Computed values

We ran HSE06 hybrid DFT on intermetallic CrRu2Ir6 [C2/m] ((001) plane strained biaxially by +0.8%) and found that its N(E) within ~0.2 eV of EF is 0.669 states/eV per atom.

We ran r²SCAN+D4 on In2Al2BP5 [Cm] (+2.4% biaxial strain in the (010) plane) and found that its calculated bandgap is 0.98 eV.

We ran DFT-LDA on Sr2CuPBi [P21/m] and found that its V/N is 27.7 Å^3/atom.

We ran rev-vdW-DF2 on AlB2N3 [C2/m] (external pressure of 1 GPa) (remark: doubtful) and found that its direction-averaged hole mass mh (harmonic mean) is 1.026 m0.

We ran PBEsol+DMFT on NiAs-type palladium monotelluride and found that its largest lasting magnetic moment of any d shell in the paramagnetic regime is 0.031 μB, its maximum equal-time d-shell moment is 0.747 μB and its quasiparticle mass enhancement 1/Z is 1.031.

We ran DFT-LDA on the copper bismuth oxide CuBiO2 [Pma2] (external pressure of 10 GPa) and found that its V/N is 12.8 Å^3/atom.

When Ga2Al6N4Sb3As [Cm] is calculated with MS-PBEl (remark: doubtful: it includes the strain energy of another functional's geometry), the E_form is -0.30 eV/atom.

We ran DFT-LDA on Na3Ba3Sb2Bi [P-62m] and found that its direction-averaged hole mass mh (harmonic mean) is 0.194 m0.

When intermetallic Ti4W5 [P-3m1] is calculated with HSE06 hybrid DFT, the V/N is 16.0 Å^3/atom.

We ran DFT (PBEsol) on intermetallic TiFe3Al2 [P4/mmm] ((001) plane strained biaxially by -3.6%) and found that its N(E) within ~0.2 eV of EF is 0.937 states/eV per atom, its degree of spin polarisation around EF is -50.50 %, its maximum site-projected spin moment is 0.926 μB, its spin-orbit-induced magnetic anisotropy energy (positive for an easy axis) is -0.001 meV per atom, its magnetocrystalline anisotropy energy density (positive for an easy axis) is -0.008 MJ/m³ and its orbital moment m_orb of the most strongly magnetic element is 0.024 μB.

When CH3N3O2Se [P-1] (on the lattice of CH3N3O2S) is calculated with HSE06+D3(BJ), the calculated bandgap is 4.89 eV.

In experiments on unstrained TiIr (phase not stated), the band gap is 0 eV (a metal, no gap). We ran HSE06 hybrid DFT on intermetallic TiIr [P4/mmm] (uniaxial [110] strain of -1.6%) and found that its calculated bandgap is 0.00 eV.

We ran PET-OMAD-S (machine-learned potential) on intermetallic TiW5 [C2/m] and found that its E_form is -0.07 eV/atom.

We ran r2SCAN meta-GGA on the lanthanum molybdenum carbide La2Mo2C3 [C2/m] ((100) plane strained biaxially by +3%) and found that its V/N is 17.1 Å^3/atom.

We ran PET-MAD-S 1.6 (machine-learned potential) on intermetallic Ag3Sn5 [Pmmm] and found that its V/N is 23.0 Å^3/atom.

We ran PBEsol+SOC on NpSi3 [P4/mmm] (+2.4% biaxial strain in the (001) plane) and found that its N(E) within ~0.4 eV of EF is 1.037 states/eV per atom, its maximum site-projected spin moment is 1.586 μB and its largest single-atom μ_orb (magnitude) is 1.211 μB.